DFT results

crystal, space group, system, functional, remark, magnetic moment per atom [μB/atom]
Bi2FeF8, "C2/m, monoclinic", "(010) surface plane, film thickness 11.0 Å", r²SCAN+rVV10, -, 0.36
CrWO4, "Cmmm, orthorhombic", "(010) surface plane, film thickness 10.0 Å", HSE03, not the ground state, 0.61
IrMnSrP2, "I-4m2, tetragonal", "(100) surface plane, film thickness 7.9 Å", mBEEF, -, 0.58
Pu2O2ICl, P4mm, -, PBEsol+U+SOC, -, 1.56
MoInO4, P21/c, "(001) surface, 7.3 Å film", HSE06, -, 0.00
PtNi8, I4/mmm, -, PBEsol+SOC, -, 0.59
CrFeSb4, P2/m, "(110) surface, 8.3 Å film", HSE06, -, 1.00
CuGdS2, "P2_1/c, monoclinic", "(110) surface plane, film thickness 9.3 Å", r²SCAN, -, 1.75
Cu6NiCo, "P3m1, trigonal", "(11-20) surface plane, film thickness 3.7 Å", HSE06, -, 0.37
Mn3CrTe8, "R-3m, rhombohedral", "2D form, 1-layer slab", HSE03, -, 0.95
AlMn2Si, "I4/mmm, tetragonal", "(100) surface plane, film thickness 3.7 Å", HSE06, -, 1.88
CuMg4O5, "I4/mmm, tetragonal", "(110) surface plane, film thickness 8.4 Å", HSE06, -, 0.10